Computed values

TiCoGa5 in P4/mmm, (112) surface, no spin / r²SCAN / workfunction 4.62 eV
magnesium chromium vanadium oxide (MgCrVO₄) in Imma, #74 / HSE06 / calculated electronic band gap 2.66 eV
potassium lithium zinc oxide (KLiZnO₂) in C2/m, #12, (115̄) slab / r²SCAN / surface formation energy 0.59 J/m²
Bi3AsSe2 in C2/c / r²SCAN+rVV10 / volume per atom 27.4 Å3/atom
magnesium rhenium hydride (Mg₃ReH₇) in P6₃/mmc, #194 / r²SCAN with independent particles and HSE06's gap, at 589 nm / birefringence at 589 nm (if below the direct band gap) 0.048 / sub-direct-gap refractive index n(589 nm) 2.23
SiTe₂ in I4̄2d, #122 / a calculation of effective masses (r²SCAN on HSE06+D3's structure, without spin-orbit coupling) / m*_DOS,e 0.63 m₀ / density of states effective mass of holes mdh 0.46 m₀ / average hole effective mass 0.48 m₀ / minimum energy separation to the next conduction band for states near the CBM 0.00 eV / minimum directional electron effective mass 0.38 m₀ / maximum directional electron effective mass 0.45 m₀
intermetallic SrLaZn₁₀ in Pmmm, #47 / r²SCAN / intermediate principal plasma energy normalized to the largest 0.78 / solar absorptivity of a planar surface 35 % / luminous transmittance in daylight (200 nm film) 0.00 % / plasmonic FOM (−Re ε/Im ε) at 555 nm 0.27 / 555 nm reflectivity 64 % / difference in %R between polarizations (λ = 555 nm) 2 points
Cd₃SSe₂ in Cc, #9 / HSE06 / calculated Eg^dir 1.65 eV
copper manganese telluride (Cu₂MnTe₃) in P2₁/m, #11 / r²SCAN, with independent particles / Im(ñ) of the film at 248 nm 1.73 / film n at 248 nm 2.41
intermetallic U₂Tc in Cmmm, #65 / r²SCAN / B0 149 GPa
Co3AuSb12 in R-3 / HSE06 with spin-orbit coupling / E_inv (HSE06, negative for inverted bands) -1.26 eV / energy gap Eg from HSE06 with spin-orbit interaction 0.00 eV
O₄ScY in Cm, #8 / Boltzmann equation in the hybrid HSE06 / relative weight of the Wigner coherence term in κ_lat at 300 K (BTE with the HSE06 hybrid functional) 2.09 % / ratio of κL along the most conductive direction to that along the least conductive at 300 K (Boltzmann transport, HSE06) 1.26 / lattice thermal conductivity along the least conductive direction at 300 K (BTE, HSE06) 10.18 W/(m K) / avg. phonon linewidth/frequency (300 K, BTE, HSE06) 1.70 % / direction-averaged lattice thermal conductivity κ_lat at 300 K from the HSE06 phonon BTE 11.47 W/(m K) / average lattice thermal conductivity at 300 K for a grain size of 20 nm (HSE06) 4.9 W/(m K)
PbSb2O6-type CaSb2O6 in P-31m, (10-11) surface / r²SCAN / surface formation energy 1.06 J/m²
Ta3Al in Cmcm / r²SCAN / signed spin polarisation of the current (majority +, minority −) 0.00 % / minimum plasma frequency over all directions 2.61 eV / ωp (maximum over directions) 3.22 eV / ρλ product 23.4 10⁻¹⁶ Ω m² / ρ0λ along the optimal transport axis 19.6 10⁻¹⁶ Ω m² / resistivity × electron MFP, worst axis 27.3 10⁻¹⁶ Ω m²
Ag2InAlSe4 in I-4, temperature: 300 / PBEsol / largest eigenvalue of the κl tensor at 300 K (Peierls–Boltzmann equation, DFT-PBEsol) 0.92 W/(m K) / orientation-averaged κph at 300 K with all elements monoisotopic, from PBEsol Boltzmann transport 0.89 W/(m K) / four-phonon scattering fraction for heat-carrying phonons at 300 K (BTE, PBEsol) 33.8 % / thermal-conductivity-weighted median phonon mean free path Λ50 at 300 K (Boltzmann transport, PBEsol) 32.6 nm / κL along a at 300 K (PBEsol, phonon BTE) 0.92 W/(m K) / PBEsol phonon thermal conductivity in the b direction at 300 K from Boltzmann transport theory 0.92 W/(m K)
scandium niobium germanide (ScNbGe) in P4/nmm, #129 / r²SCAN / calculated electronic band gap 0.00 eV
iron cobalt silicide (Fe₆CoSi) in P4/mmm, #123 / Meep, on r²SCAN / wire-grid polarizer extinction ratio at 193 nm 18.7 dB / transmittance of the wire-grid polariser at a wavelength of 193 nm 27 %
Cu2SiO3 in Cmc21 / HSE06 / n-type Fermi surface complexity factor Nv*K* from HSE06 1 / minimum eigenvalue of the electron effective mass tensor at the HSE06 level 0.56 m₀ / HSE06 electron effective mass along the heaviest direction 1.13 m₀ / smallest HSE06 direct gap between the first and second conduction bands near the band edge 2.16 eV / assured electron complexity factor (HSE06) 1 / assured electron DOS mass mde calculated with the HSE06 hybrid functional 0.73 m₀
tungsten iron phosphide (W₂Fe₃P) in P6₃/mmc, #194 / PBEsol / calculated density 13.42 g/cm³ / E_hull (compound itself excluded from the hull) 23 meV/atom / total density of states (TDOS) at EF 1.27 per eV per atom
intermetallic SrYPd in P2₁/c, #14 / r²SCAN / calculated density 5.17 g/cm³ / E_hull (compound itself excluded from the hull) 126 meV/atom / cohesive energy of the solid 3.83 eV/atom / total density of states (TDOS) at EF 0.69 per eV per atom
half-Heusler RuSbTa / r²SCAN / r2SCAN full-QHA average linear CTE at 300 K 5.9 ppm/K / fraction of the positive contribution to thermal expansion canceled by modes with negative Grüneisen parameters at 300 K (r2SCAN) 0.00 %
CsGdS₄Si in P2₁2₁2₁, #19 / r²SCAN / E_f -1.66 eV/atom
Zn3SeS2 in Cc / HSE06 / calculated electronic band gap 3.04 eV
GeHgLi₂O₄ in I4̄2m, #121 / r²SCAN+rVV10 / calculated density 6.30 g/cm³ / cohesive energy of the solid 4.12 eV/atom
Bi₂O₁₁Te₄ in C2/c, #15 / HSE06 / magnetic moment 0.00 μ_B/atom
indium sulfide (In₃S₄) in Fd3̄m, #227 / linear response in r²SCAN / electron-phonon mass enhancement parameter λ 1.47
lithium zirconium nitride (Li₂ZrN₂) in P3̄m1, #164 / rev-vdW-DF2 / magnetic moment 0.00 μ_B/atom
barium tantalum oxide (Ba₃Ta₄O₁₂) in Im3̄m, #229 / r²SCAN / bandwidth of hyperbolic dispersion 0.00 eV / minimum plasma energy over polarizations 3.70 eV / intermediate principal plasma energy normalized to the largest 1 / luminous transmittance in daylight (10 nm film) 98 % / plasmonic FOM (−Re ε/Im ε) at 633 nm 0.00 / difference in %R between polarizations (λ = 633 nm) 0 points
intermetallic Pt₇In(331) in Fm3̄m, #225 / r²SCAN / surface formation energy 1.71 J/m²
Ge4TeSe3 in Pmn21 / HSE06 / calculated electronic band gap 0.88 eV
rock-salt HgTe in Fm-3m / r²SCAN+rVV10, for the best-conducting or the mean polarisation / ħω_p of the lowest plasmon (most conductive polarisation or polarisation average) 1.37 eV
titanium aluminum oxide (Ti₃AlO) in Cmcm, #63 / r²SCAN, from the optical spectrum / plasma frequency ωp of the free electrons 3.06 eV